Calculated properties

compound  case  functional  remark  result
bare Ru(0001)  reaction RuO4 → RuO3* + O* at a full inhibitor layer of HCOOH (bound by HCOOH → CHO2* + ½ H2; 7.6 per nm²), 1.57 nm² cell  optB88-vdW//r2SCAN+rVV10  not checked against measurements; other bonds change too; the top may be a constrained point on the way into the layer  transition-state energy relative to the separated reactants 0.03 eV; transition-state energy difference between the inhibited and uninhibited surfaces (inhibited − uninhibited, each at its best site) 4.59 eV
bare TiN(100) slab  reaction BuCHCH2 → C6H11* + H* (by C-H scission, with the H going to the surface's N; BuCHCH2 = 1-hexene), 1.16 nm² cell  r2SCAN+rVV10  this method missed its lab check on barriers  transition-state energy relative to the separated reactants 0.28 eV
SiO₂(101) (α-cristobalite, 4.9 F/nm²)  etch step (*O)SiF3 + HF(g) + HF(g) → *OH + HF(g) + SiF4(g) (HF breaking the last Si-O back bond, with a second HF as the proton's relay; once the site has reacted with 2 HF), 1.63 nm² cell  RPBE//r2SCAN+rVV10  r2SCAN+rVV10 missed its lab check on barriers  transition-state energy relative to the separated reactants 1.42 eV; reverse barrier from the adsorbed products 1.67 eV
a-Al₂O₃ slab with 7.2 surface OH per nm²  reaction O-H* + MoCl5 → O-MoCl4* + HCl at a full inhibitor layer of trichloro(propyl)silane (bound by Si(nPr)Cl3 + H* → SiC3H7Cl2* + HCl; 2.7 per nm²), 1.11 nm² cell  optB88-vdW//r2SCAN+rVV10  not checked against measurements; one patch of a glass that a learned potential made; the slab has a lower form  transition-state energy relative to the separated reactants 0.41 eV; barrier height measured from the adsorbed state 1.48 eV; transition-state energy difference between the inhibited and uninhibited surfaces (inhibited − uninhibited, each at its best site) 1.64 eV; final-state energy with products adsorbed, relative to reactants at infinite separation -0.17 eV; reaction energy between isolated reactants and isolated products -0.38 eV